formula	system	method	remark	activation barrier (from an intermediate) [eV]	transition-state energy (relative to the separated reactants) [eV]	reverse barrier (from an intermediate) [eV]	overall barrier (largest rise from any state to a later one, desorption included) [eV]
SiO₂ (amorphous, F coverage 4.1 nm⁻²)	etch step (*O)2SiF2 + HF(g) + NH3(g) → (*O)SiF3 + *OH + NH3(g) (HF breaking the Si-O back bond, with NH3 as the proton's relay; once the site has reacted with 1 HF), Si center, neighbors before reaction F (1.56 Å), F (1.57 Å), O (1.60 Å) and O (1.60 Å), scission of the 1.60 Å bond, 1.45 nm² cell	r2SCAN+rVV10	this method missed its lab check on barriers; one patch of a glass that a learned potential made; one site of one small amorphous model; the surface is metastable, as it has a lower form	0.32	-1.23	0.42	0.92